DFT results

1. Zn3Cd3SSe5 in #156: DFT (PBEsol) directionally averaged hole effective mass (harmonic mean) 0.246 mₑ, G_Hill 19.79 GPa, E_VRH 53.35 GPa, c11 83.95 GPa, c12 45.72 GPa
2. TaWS2Se2 in P3m1, +3% biaxial strain in the (0001) plane: WC mean density of states in a window of roughly ±0.2 eV centred on E_F 0.434 states/eV per atom
3. ordered Ge1.5Si1.5N4 in #5, biaxially strained by -3% in the (100) plane: DFT (PBEsol) average in-plane stress (tensile positive) -8.333 GPa
4. Y2Pd2SiTe in R3m: PET-OMat-S (machine-learned potential) formation energy -0.97 eV atom⁻¹